DFT results

Formula & Case & Functional & Shortest interfacial Al–Ru bond, adsorbate Al to surface Ru [Å] & Shortest aluminum-aluminum bond from adsorbate to surface [Å] & Shortest interfacial H–Ru bond, adsorbate H to surface Ru [Å] & Length of the longest C-C bond within the adsorbed species [Å] & Length of the Al–O bond in the adsorbed state [Å] & Length of the C–O bond in the adsorbed state [Å] \\
\hline
AlH$_2$(acac) fragment on mixed-terminated (Al/Ru) RuAl(110) & acac: acetylacetonate & rev-vdW-DF2 & 2.46 & 2.93 & 1.67 & 1.50 & 1.84 & 1.29 \\